Simulation summary

Within r²SCAN molecular dynamics, the recoil ejection of TiCl from the surface of TiN (100) (bare starting surface, added chlorine coverage 8.4 nm⁻²) (kick along the outward normal to the group TiCl as a whole, which has 5 Ti-N bonds to the surface and whose Ti lies 2.21 Å below the highest atom, 0.71 nm² cell at 0 K, one trajectory after a recoil of 10.87 eV) is found to have a force pulling the TiCl back (at 224.99 fs) of 0.28 eV/Å.